Computed values

r²SCAN gives Ba2Sr6IrPd in Fm-3m a volume per atom of 45.4 Å3/atom.
r²SCAN predicts that Y2Mn12P7 in P-6 has a stiffness matrix element C11 of 193 GPa, a stiffness matrix element C12 of 34.5 GPa, a stiffness matrix element C13 of 43.6 GPa, a stiffness matrix element C33 of 167 GPa and a stiffness matrix element C44 of 83.0 GPa.
r²SCAN gives HfPd9In2 in P4/mmm a real dielectric function ε1(633 nm) of 7.0 and an imaginary part of the relative permittivity at 633 nm of 31.
r²SCAN gives Hf5CuSn3 in P6_3/mcm a Hf 5d electron count per atom (filled states) of 3.2, a Hf 5d-band center vs. EF (occupied states) of -1.95 eV, a Cu 3d electron count per atom (filled states) of 9.6, a Cu 3d-band center vs. EF (occupied states) of -3.50 eV, a Sn 5s electron count per atom (filled states) of 1.3 and a Sn 5s-band center vs. EF (occupied states) of -8.07 eV.
r²SCAN predicts that NdGa2Al2 in I4/mmm has a bulk modulus B of 82 GPa.
r²SCAN+rVV10 gives Rb3Ba2NpSe6 in C2/m a theoretical smallest direct band-gap energy Eg,dir of 0.74 eV and a theoretical fundamental gap including spin–orbit effects of 0.64 eV.
r²SCAN+rVV10 gives CaSc5Bi6 in C2/m an average interband ε₂ between 800 and 2500 nm of 15.
r²SCAN + SOC gives BaSeS2 in C2/c a spin splitting of the valence band of 0.00 meV, a valence-band spin-splitting constant of 0.00 eV Å, a conduction-band spin splitting of 0.00 meV and a spin-splitting parameter α of the conduction band of 0.00 eV Å.
r²SCAN+rVV10 gives Na4TbY3Te8 in R-3m a nearest-neighbour Y–Te distance of 3.08 Å, a nearest-neighbour Tb–Te distance of 3.09 Å and a nearest-neighbour Na–Te distance of 3.21 Å.
r²SCAN + SOC gives K3NbSe4 in Pnma an electronic band gap at the r2SCAN+SOC level of 2.13 eV.
r²SCAN predicts that Na2Mg3F8 in C2/m has an average QTAIM charge of Na of 0.91 e, an average QTAIM charge of Mg of 1.79 e and an average QTAIM charge of F of -0.90 e.
r²SCAN predicts that Sc3CSb in Cmcm has a nearest-neighbour Sc–C distance of 2.30 Å and a nearest-neighbour Sc–Sb distance of 3.03 Å.
r²SCAN predicts that Rb3Li2GaMo4O16 in I-42d has an effective mass of conduction electrons within the a–b plane of 3.6 m_e and an electron effective mass along c of 2.1 m_e.
r²SCAN predicts that TmPtAs in P6_3/mmc has a thulium 5d density of states at the Fermi energy per eV per thulium atom of 0.29, a platinum 5d density of states at the Fermi energy per eV per platinum atom of 0.089, an arsenic 4s density of states at the Fermi energy per eV per arsenic atom of 0.010 and an arsenic 4p density of states at the Fermi energy per eV per arsenic atom of 0.10.
r²SCAN predicts that Rb3P6N11 in P4_132 has an electron density-of-states effective mass of 0.63 m_e, a CB effective density of states at 300 K of 1.2e+19 per cm³, a splitting between the lowest and second-lowest conduction bands of 0.46 eV, an effective mass of a hole (m*h) of 2.1 m_e, a mdh* of 1.8 m_e and a valence band effective density of states Nv at 300 K of 6.1e+19 per cm³.
r²SCAN gives SrFeRhGe2 in I-4m2 a highest spin moment in any atom-centred sphere of 2.65 μ_B.